DFT results

- amorphous HfO2 with 6.7 OH per nm², reaction [C5H7O2]* + Ru(tmm)(CO)3 → [C5H7O2]Ru(tmm)(CO)2* + CO (Ru(tmm)(CO)3 = tricarbonyl(trimethylenemethane)ruthenium) at a full inhibitor layer of acetylacetone (enol) (bound by Hacac + OH* → C5H7O2* + H2O; 3.3 per nm²), less one molecule per cell,, 1.19 nm² cell, gas at 10 Pa: transition-state theory on ωB97M-V//r2SCAN+rVV10 (remark: not checked against measurements; an unconfirmed saddle; one patch of a glass that a learned potential made; with estimated vibrations) lg(r_net / s⁻¹) per site, competing pathways excluded, T = 150 °C -18.9, lg(r_net / s⁻¹) per site, competing pathways excluded, T = 250 °C -15.4, lg(r_net / s⁻¹) per site, competing pathways excluded, T = 350 °C -13.0
- reactant complex of the gas-phase oxidative addition Ru(tmm)(CO)2 + NH3 → RuH(NH2)(tmm)(CO)2, singlet; tmm: trimethylenemethane: PBE0-D3(BJ)//ωB97X-D3(BJ) (remark: not checked against measurements) relative enthalpy at 298 K (vs. separated reactants) -119.6 kJ/mol
- EtI adsorbed on Co(0001), with a full layer of H in fcc hollows, molecular adsorbate, areal density 1.19 nm⁻²: rev-vdW-DF2 (remark: not checked against measurements) binding energy to the surface (negative if bound) -0.38 eV
- AlN, Cr incorporated on the Al sublattice: G0W0@r2SCAN + r2SCAN relaxation energies (remark: less sure for a partly filled d or f shell; a charge may not be stable; an unsure finite-size correction; the host's gap may be too narrow; not converged with the cell's size; not checked against measurements) charge-state transition level (3+/2+) referenced to the VBM 0.35 eV
- gas-phase reaction Al(CF3)Cl2 → Al(CF3)Cl + Cl: ωB97M-V//PBE0-D3(BJ) (remark: not checked against measurements) bond dissociation enthalpy, ΔH_298 491.0 kJ/mol, reaction free energy at 298 K and 1 bar 452 kJ/mol, reaction free energy at 500 K and 1 bar 424 kJ/mol, reaction free energy at 700 K and 1 bar 397 kJ/mol
- porous organosilicate glass (SiCOH) with two methyl groups to three Si (modelled as Si27C18O45H54), one Cl2 molecule, at one cell's bottleneck, centred 2.77 Å from the nearest atom of the undisturbed glass, closest contact Cl to H 2.62 Å, at the transition state: r2SCAN+rVV10 (remark: the glass is a bond-switching model; for the intact gas, which may also react with the glass; a lower path may be missing; the top is approximate, as no saddle converged) harmonic vibrational frequency of the guest's highest mode with the glass atoms frozen 540 cm-1, guest harm. vib. freq. (2nd highest, glass fixed) 70 cm-1, harmonic wavenumber ν̃ of the 3rd highest guest mode in a rigid glass matrix 50 cm-1, 4th highest guest harmonic frequency in the frozen-host approximation 50 cm-1, 5th highest guest harmonic frequency in the frozen-host approximation 40 cm-1
- low-density amorphous InGaZnO4 (5.53 g/cm³), Zn atom (neighbours O at 1.91, 1.92 and 1.98 Å; H at 1.75 Å; nearest metal Zn at 3.09 Å; 1.75 Å from the defect) at interstitial H (charge 0; as H on metal; nearest metals Zn at 1.7 Å, Zn at 1.8 Å, Ga at 3.1 Å, Zn at 3.4 Å and Ga at 3.6 Å): r2SCAN (remark: a learned potential made the glass; the structure isn't a minimum in HSE06; this form is never the stable one in HSE06) s-orbital spin population in the atom's PAW sphere -0.005 electrons, spin-up minus spin-down p occupancy of the atom's PAW sphere 0.020 electrons, d component of the site-projected spin magnetisation (PAW sphere) 0.052 electrons
- OH-terminated a-WO3 (4.1 OH/nm²) as a model for tungsten native oxide, MoO2Cl2 adsorbed on a full inhibitor layer of (dimethylamino)trimethylsilane (bound by SiMe3(NMe2) + H* → SiC3H9* + C2H7N; 2.7 per nm²), less one molecule per cell,, slab cell with a surface area of 1.46 nm²: HSE06-D3(BJ)//r2SCAN+rVV10 (remark: not checked against measurements; one patch of a glass that a learned potential made) E_ads of the molecule (negative = bound) -0.89 eV
- gas-phase dissociative ionization e⁻ + Hf(NH2)(NMe2)3 → Hf(NH2)(NMe2)2⁺ + NMe2 + 2 e⁻: B2GP-PLYP-D3(BJ)//ωB97X-D3(BJ) (remark: not checked against measurements) 0 K thermochemical threshold energy 9.52 eV
- tetragonal (P42/nmc) Hf0.75Zr0.25O2 with Sr on 6.25% of the cation sites and compensating vacancies on 3.12% of the O sites, stress-free, one quasi-random Hf23Zr7Sr2O62 cell: r2SCAN+rVV10 (remark: not checked against measurements; the tetragonal cell is distorted, and is tetragonal only on average) minimum pseudocubic lattice parameter 5.108 angstrom, median of the three pseudocubic lattice parameters 5.112 angstrom, largest pseudocubic lattice parameter 5.154 angstrom
- *CCCHO → *CHCC + *O over Rh(211): rev-vdW-DF2 (remark: not checked against measurements) reaction energy E_rxn, non-interacting separate adsorbates -0.17 eV
- monoclinic PdBi2, r2SCAN-relaxed structure, b < c < a: r2SCAN + SOC ρ_0λ from the directionally averaged conductivity in the constant-mean-free-path approximation 23.2 ×10⁻¹⁶ Ω m²
- Ba-substituted m-phase HfO2 (P21/c) with a Ba cation fraction of 3.12% and a compensating O-vacancy fraction of 1.56%, lattice-matched to the polar phase's (001) plane under 0% biaxial strain, own minimum-energy orientation, cation disorder from a single Hf31BaO63 SQS: LDA (remark: not checked against measurements) mean static dielectric constant at fixed strain 17.7, clamped static out-of-plane κ for the long axis along the film normal and the 2-fold axis in the film plane 15.0, average ion-clamped dielectric constant ε_∞ 5.00, smallest eigenvalue of the static ε_r tensor at zero strain change 14.6, intermediate principal static κ at fixed strain 19.1, highest principal static relative permittivity at constant strain 19.4
- F⁻ production by DEA to gas-phase NbF5(PH3) with NbF4(PH3) as the neutral fragment: ωB97M-V//ωB97X-D3(BJ) (remark: not checked against measurements) 0 K thermochemical threshold energy 1.90 eV
- tetragonal rutile SnO2, Al incorporated on the Sn sublattice complexed with an O monovacancy, charge +2, spin 1/2, about Cs symmetry, nucleus: Sn with 6 O at 2.02 to 2.26 Å, 2.26 Å from the atom with the most spin: PBEsol on HSE06 geometries site spin magnetisation (Voronoi-cell integration) -0.005 electrons
- half-reaction [SbCl(OH)5]⁻(aq) + 2 H⁺(aq) + 2 e⁻ → [SbCl(OH)3]⁻(aq) + 2 H2O: ωB97M-V/C-PCM//B3LYP-D4 with no outer waters (remark: the same calculation in ωB97M-V/SMD missed its lab check) E°_red (vs. SHE) 0.63 V
- substitutional Al at a site 4.2 Å below the Ru(0001) surface: BEEF-vdW on rescaled rev-vdW-DF2 geometries (remark: the same calculation in rev-vdW-DF2 missed its lab check on pure metals) substitution energy of Al for Ru relative to bulk Al and bulk Ru -0.67 eV
- β-Si3N4(0001) with 6.0 × 10¹⁴ NH2/cm² and 6.0 × 10¹⁴ NH/cm², etch step (*N)2(*NH)Zr(NH2) + HCl(g) → (*N)2(*NH)ZrCl + NH3(g) (HCl replacing NH2; Zr in place of the reacting Si atom; the site also has a dative bond to *NH), 1.50 nm² slab model: r2SCAN+rVV10 (remark: not checked against measurements) ΔE_rxn with reactants and products at infinite separation -1.52 eV, energy of reaction from infinitely separated reactants to surface-bound products prior to desorption -1.94 eV, desorption energy of the gas-phase product 0.42 eV
- a-TiO2 slab with 4.1 surface OH per nm², HfCl4 adsorbed on a full inhibitor layer of aniline (bound by aniline + OH* → C6H6N* + H2O; 2.7 per nm²), cell footprint 1.46 nm², gas pressure set to 10 Pa: transition-state theory on rev-vdW-DF2//r2SCAN+rVV10 (remark: not checked against measurements; one patch of a glass that a learned potential made; with estimated vibrations) log10 of the equilibrium fractional coverage by the intact molecule at 250 °C, ignoring reactions 0.0
- bare monoclinic ZrO2(-111), C atom (in C5HF6O2; bonded to H and 2 C) of reacted hexafluoroacetylacetone (enol) (split into C5HF6O2 (on Zr) and H (on O)), coverage 0.75 per nm²: r2SCAN ΔSCF on r2SCAN+rVV10 geometries (remark: its lab check passed, but had no case like this; other products may be lower) C 1s XPS binding energy referred to the vacuum level of the surface before adsorption and calibrated to a single measured peak 290.31 eV
- oxygen interstitial defect in a-In-Ga-O, In/Ga = 3/1, at a site where it rests at charge 0 as a peroxide ion, with O bonded to In at 2.18 Å, In at 2.20 Å, In at 2.37 Å, and O bonded to Ga at 2.14 Å, In at 2.19 Å, Fermi level at the conduction band minimum, against ½O2: HSE06 (remark: a learned potential made the glass; not checked against measurements, and a related check on crystals missed; a single hole may be bound too weakly; one site in one model) charged-state formation energy (q = -1) 1.32 eV
- cubic ordered InAs0.25P0.75 in No. 215, Cl in an interstitial position, chemically ordered alloy: DD-RSH-CAM (remark: a lower state may be missing; this method missed its lab check) charge-state transition level (+/-) referenced to the VBM 0.93 eV, charge-state transition level (+/-) under the CBM 0.25 eV
- Si(001) 2x1 (rest of the surface covered with Cl), reaction SiF4(g) → SiF3* + F* (dissociative adsorption) at the two atoms of one dimer (bare Si and bare Si), lateral cell size 2.36 nm²: transition-state theory on rev-vdW-DF2//r2SCAN+rVV10 (remark: r2SCAN+rVV10 missed its lab check on barriers) base-10 log of the elementary-step rate constant, in s⁻¹, from the adsorbed initial state at 800 °C 9.3
- methylated a-SiO2 slab modeling SiOCH, bearing 2.8 Si-CH3 groups and 1.4 OH groups per nm², reaction O-H* + RuCpEt(CO)2 → O-Ru(C5H5)(CO)2* + C2H6 (RuCpEt(CO)2 = dicarbonyl(cyclopentadienyl)(ethyl)ruthenium) at a full inhibitor layer of bis(dimethylamino)dimethylsilane (bound by SiMe2(NMe2)2 + H* → SiC4H12N* + C2H7N; 0.7 per nm²), slab cell with a surface area of 1.45 nm²: HSE06-D3(BJ)//r2SCAN+rVV10 (remark: not checked against measurements; one patch of a glass that a learned potential made; the separated products may be too high; the slab may have a lower form) reaction energy between isolated reactants and isolated products 0.08 eV